formula  symmetry  functional  remark  result
ZrSn2S6  R-3  rVV10  without LO-TO splitting  highest zone-center phonon frequency 306 cm-1
Ag2Al2S3Se  C2  GGA-PBEsol  -  mean electron effective mass 0.19 m_e